Computed values

According to PBE, NiFeScO4 in No. 74 has a calculated density of 4.79 g/cm3, a formation energy with respect to competing phases of 54 meV atom⁻¹ and a cohesive energy E_c of 5.66 eV per atom.
According to r2SCAN, Fe5Co8Ga3 in No. 221 has a calculated density of 8.73 g/cm3, a formation energy with respect to competing phases of 3 meV atom⁻¹, a cohesive energy E_c of 4.60 eV per atom and a density of states at the Fermi level of 0.18 per eV per atom.
According to r2SCAN, Ag2V2O7 in No. 12 has a calculated density of 4.41 g/cm3, a formation energy with respect to competing phases of 59 meV atom⁻¹ and a cohesive energy E_c of 4.81 eV per atom.
At the r²SCAN+U+rVV10 level, KVWCl6 in P1 shows a calculated density of 3.30 g/cm3 and a formation energy with respect to competing phases of 32 meV atom⁻¹.
At the r2SCAN level, Li2BeTiO4 in No. 82 shows a calculated density of 2.88 g/cm3 and a cohesive energy E_c of 5.69 eV per atom.
At the r2SCAN level, TiV2Si6 in No. 21 shows a calculated density of 4.53 g/cm3, a formation energy with respect to competing phases of 13 meV atom⁻¹, a cohesive energy E_c of 5.15 eV per atom and a density of states at the Fermi level of 0.32 per eV per atom.
According to r²SCAN+D4, NOBr3 in No. 11 has a calculated density of 3.19 g/cm3 and a formation energy with respect to competing phases of 116 meV atom⁻¹.
At the PBE level, CaRhSn2 in No. 63 shows a calculated density of 6.93 g/cm3, a formation energy with respect to competing phases of -83 meV atom⁻¹, a cohesive energy E_c of 4.14 eV per atom and a density of states at the Fermi level of 0.42 per eV per atom.
At the r²SCAN+rVV10 level, TaNiGa in No. 63 (spin-paired calculation) shows a calculated density of 12.58 g/cm3, a cohesive energy E_c of 5.83 eV per atom and a density of states at the Fermi level of 0.743 per eV per atom.
According to PBE, CeRe4B4 in No. 86 has a calculated density of 13.08 g/cm3, a formation energy with respect to competing phases of 64 meV atom⁻¹, a cohesive energy E_c of 7.09 eV per atom and a density of states at the Fermi level of 1.10 per eV per atom.
According to r²SCAN+rVV10, Rb2Pd3Se4 in No. 69 has a calculated density of 5.65 g/cm3, a formation energy with respect to competing phases of -57 meV atom⁻¹ and a cohesive energy E_c of 3.68 eV per atom.
According to PBEsol, LiCuO2 in C2/m has a calculated density of 4.57 g/cm3.
At the r²SCAN+rVV10 level, LaYbSb in No. 139 shows a calculated density of 7.77 g/cm3, a formation energy with respect to competing phases of -35 meV atom⁻¹, a cohesive energy E_c of 4.19 eV per atom and a density of states at the Fermi level of 0.61 per eV per atom.
According to PBE, MgP2O6 in I4122 has a calculated density of 1.16 g/cm3 and a cohesive energy E_c of 5.32 eV per atom. As measured, MgP2O6 (amorphous) has a density of 2.43 g/cm³ (melt-quenched glass).
According to r2SCAN, palladium phosphide sulfide in No. 15 has a calculated density of 5.00 g/cm3, a formation energy with respect to competing phases of -57 meV atom⁻¹ and a cohesive energy E_c of 3.99 eV per atom. In the lab, PdPS (Pbcn) shows a density of 5.13 g/cm³ (single crystal, directly measured).
According to r2SCAN, NaGa3P2S2 in No. 115 has a calculated density of 3.40 g/cm3, a formation energy with respect to competing phases of 36 meV atom⁻¹ and a cohesive energy E_c of 3.58 eV per atom.
At the PBE level, Th2Co15Cu2 in No. 166 shows a calculated density of 9.86 g/cm3, a formation energy with respect to competing phases of 28 meV atom⁻¹, a cohesive energy E_c of 5.08 eV per atom and a density of states at the Fermi level of 1.22 per eV per atom.
At the r2SCAN level, YFeC in P4/mmm shows a calculated density of 5.48 g/cm3, a cohesive energy E_c of 5.72 eV per atom and a density of states at the Fermi level of 0.387 per eV per atom.
According to r²SCAN+U, LiCa4MnOs2O12 in No. 14 has a calculated density of 5.83 g/cm3 and a formation energy with respect to competing phases of -3 meV atom⁻¹.
According to r2SCAN, NaZnScF6 in No. 102 has a calculated density of 3.57 g/cm3.
According to r²SCAN+rVV10, Tl3ScCl6 in No. 14 has a calculated density of 4.99 g/cm3 and a cohesive energy E_c of 3.67 eV per atom.
At the PBE level, LiScPd2 in No. 225 shows a calculated density of 6.83 g/cm3, a formation energy with respect to competing phases of -25 meV atom⁻¹, a cohesive energy E_c of 4.01 eV per atom and a density of states at the Fermi level of 0.48 per eV per atom.
At the r²SCAN+U level, Ca3YMn3O9 in No. 1 shows a calculated density of 4.31 g/cm3 and a formation energy with respect to competing phases of 74 meV atom⁻¹.
According to r2SCAN, CoRuP in No. 189 has a calculated density of 9.09 g/cm3, a formation energy with respect to competing phases of 38 meV atom⁻¹, a cohesive energy E_c of 5.26 eV per atom and a density of states at the Fermi level of 0.58 per eV per atom.
According to r²SCAN+U+rVV10, tetragonal spinel MnV2O4 in No. 141 has a calculated density of 4.76 g/cm3 and a formation energy with respect to competing phases of -55 meV atom⁻¹. In experiments on MnV2O4 (cubic spinel, Fd-3m), the density is 4.76 g/cm³ (pycnometry).
According to r2SCAN, HfNi2Pt in No. 123 has a calculated density of 14.73 g/cm3, a cohesive energy E_c of 6.08 eV per atom and a density of states at the Fermi level of 0.18 per eV per atom.
According to PBE, Ta4VGe3B in Cmcm has a calculated density of 12.30 g/cm3, a cohesive energy E_c of 6.56 eV per atom and a density of states at the Fermi level of 0.55 per eV per atom.
According to r²SCAN+rVV10, BaCu2O4 in No. 65 has a calculated density of 5.08 g/cm3, a formation energy with respect to competing phases of -58 meV atom⁻¹ and a cohesive energy E_c of 4.57 eV per atom.
At the r2SCAN level, SrZn2P2 in No. 62 shows a calculated density of 4.66 g/cm3, a formation energy with respect to competing phases of 22 meV atom⁻¹ and a cohesive energy E_c of 3.12 eV per atom.
At the r2SCAN level, lead chloroplatinate in No. 216 shows a calculated density of 4.83 g/cm3, a formation energy with respect to competing phases of 24 meV atom⁻¹ and a cohesive energy E_c of 2.90 eV per atom.
According to PBE, Ti6OsIr in No. 200 has a calculated density of 8.80 g/cm3, a cohesive energy E_c of 6.37 eV per atom and a density of states at the Fermi level of 1.26 per eV per atom.
According to r²SCAN+rVV10, CoVCl4 in No. 63 has a calculated density of 3.26 g/cm3, a formation energy with respect to competing phases of 56 meV atom⁻¹ and a cohesive energy E_c of 3.89 eV per atom.